DFT results

monoclinic HfO2 (space group P21/c), S on O's site next to Si on Hf's site, charge -1, spin 1/2, on the O site with 4 Hf at a mean 2.20 Å, about C1 symmetry, nucleus: O with 4 Hf at 2.13 to 2.34 Å, 5.01 Å from the atom with the most spin by r2SCAN on HSE06 geometries (remark: this charge is never the stable one) -> quadrupole coupling eQVzz/h of ¹⁷O -0.81 MHz, net spin on the atom (in its Voronoi cell) 0.017 electrons
O4 Si1 Zr1 (space group I4_1/amd, No. 141), La substitutional on Zr (La_Zr), charge 0, spin 1/2, about C1 symmetry, nucleus: O with 1 Si at 1.64 Å and 2 Zr at 2.14 to 2.28 Å, 2.72 Å from the atom with the most spin by r2SCAN on HSE06 geometries (remark: the defect's images may have set the spin's place) -> quadrupole coupling eQVzz/h of ¹⁷O 2.97 MHz, net spin on the atom (in its Voronoi cell) 0.013 electrons